Computed values

1. Ag1 Cu2 Pt1 (space group I4̄m2, tetragonal): PBEsol c33 225.1 GPa, c44 62.65 GPa, polarization-averaged intraband plasma energy 6.567 eV, in-plane Drude plasma frequency 6.551 eV, unscreened plasma frequency along c 6.599 eV, directionally averaged resistivity–mean free path product 9.427 10⁻¹⁶ Ω m²
2. ZrW2S2Se4 (space group P-3m1): rVV10 c33 52.99 GPa, c44 16.79 GPa, polycrystalline Poisson's ratio ν (Hill average) 0.228
3. Cd1 O8 S2 Sr1 (space group P3̄m1, trigonal): PBEsol c33 93.44 GPa, c44 19.98 GPa, polycrystalline Poisson's ratio ν (Hill average) 0.360, aggregate compressional wave velocity VP 5.065 km s⁻¹, transverse acoustic velocity vT in polycrystalline form 2.371 km s⁻¹, Debye temperature ΘD from the average sound velocity 326.6 K
4. Li1 O2 Ta1 (space group P6₃/mmc, hexagonal): PBEsol c33 257.7 GPa, c44 65.51 GPa, highest zone-center phonon frequency of the computed cell 680.0 1/cm, polycrystalline Poisson's ratio ν (Hill average) 0.227, aggregate compressional wave velocity VP 5.809 km s⁻¹, transverse acoustic velocity vT in polycrystalline form 3.452 km s⁻¹
5. As3 Li1 Ti2 (space group P4̄m2, tetragonal): HSE06 c33 199.7 GPa, c44 29.72 GPa, polycrystalline Poisson's ratio ν (Hill average) 0.293, aggregate compressional wave velocity VP 5.623 km s⁻¹, transverse acoustic velocity vT in polycrystalline form 3.041 km s⁻¹, Debye temperature ΘD from the average sound velocity 400.6 K
6. Pb1 Zn5 (space group R32, rhombohedral): r2SCAN c33 62.95 GPa, c44 9.73 GPa, polycrystalline Poisson's ratio ν (Hill average) 0.423, aggregate compressional wave velocity VP 2.993 km s⁻¹, transverse acoustic velocity vT in polycrystalline form 1.093 km s⁻¹, Debye temperature ΘD from the average sound velocity 139.3 K
7. S3 Ta1 Te1 Zr1 (space group P3m1, trigonal): r²SCAN+D3(BJ) c33 47.04 GPa, c44 7.80 GPa, polycrystalline Poisson's ratio ν (Hill average) 0.279
8. Ba1 Te1 (space group P6₃/mmc, hexagonal): r2SCAN c33 69.67 GPa, c44 18.43 GPa, polycrystalline Poisson's ratio ν (Hill average) 0.271, aggregate compressional wave velocity VP 3.193 km s⁻¹, transverse acoustic velocity vT in polycrystalline form 1.789 km s⁻¹, Debye temperature ΘD from the average sound velocity 168.2 K
9. ordered Ba₀.₅Sr₀.₅Cl₂ (space group R3̄m, rhombohedral): HSE06 c33 46.52 GPa, c44 17.39 GPa, polycrystalline Poisson's ratio ν (Hill average) 0.327, aggregate compressional wave velocity VP 3.896 km s⁻¹, transverse acoustic velocity vT in polycrystalline form 1.973 km s⁻¹, Debye temperature ΘD from the average sound velocity 210.0 K
10. ordered GeS₁.₇₅Te₀.₂₅ (space group R3m, rhombohedral): r2SCAN c33 113.1 GPa, c44 18.35 GPa, polycrystalline Poisson's ratio ν (Hill average) 0.301, aggregate compressional wave velocity VP 4.494 km s⁻¹, transverse acoustic velocity vT in polycrystalline form 2.396 km s⁻¹, Debye temperature ΘD from the average sound velocity 289.5 K
11. Hf1 Mo3 S7 Te1 (space group P3m1, trigonal): rVV10 c33 58.33 GPa, c44 10.03 GPa, polycrystalline Poisson's ratio ν (Hill average) 0.282
12. BSi2P (space group I-42d): PBEsol c33 219.6 GPa, c44 116.4 GPa, polycrystalline Poisson's ratio ν (Hill average) 0.190, Vickers hardness predicted by an empirical model 14.60 GPa, aggregate compressional wave velocity VP 9.674 km s⁻¹, transverse acoustic velocity vT in polycrystalline form 5.988 km s⁻¹
13. Ta8SiGe3 (space group P422): PBEsol c33 304.7 GPa, c44 126.8 GPa, polycrystalline Poisson's ratio ν (Hill average) 0.295, aggregate compressional wave velocity VP 4.980 km s⁻¹, transverse acoustic velocity vT in polycrystalline form 2.683 km s⁻¹, Debye temperature ΘD from the average sound velocity 351.5 K
14. Au1 Lu3 Ni2 (space group P4/mmm, tetragonal): HISS c33 171.1 GPa, c44 37.76 GPa, polycrystalline Poisson's ratio ν (Hill average) 0.316, aggregate compressional wave velocity VP 3.564 km s⁻¹, transverse acoustic velocity vT in polycrystalline form 1.849 km s⁻¹, Debye temperature ΘD from the average sound velocity 229.9 K
15. C1 Ge3 Nb1 Si3 (space group R3m, rhombohedral): PBEsol c33 174.0 GPa, c44 26.75 GPa, polycrystalline Poisson's ratio ν (Hill average) 0.333, aggregate compressional wave velocity VP 5.761 km s⁻¹, transverse acoustic velocity vT in polycrystalline form 2.882 km s⁻¹, Debye temperature ΘD from the average sound velocity 363.1 K
16. Mg1 Pb2 S2 Se1 (space group P3̄m1, trigonal): PBEsol c33 99.37 GPa, c44 44.29 GPa, polycrystalline Poisson's ratio ν (Hill average) 0.288, aggregate compressional wave velocity VP 3.908 km s⁻¹, transverse acoustic velocity vT in polycrystalline form 2.132 km s⁻¹, Debye temperature ΘD from the average sound velocity 246.2 K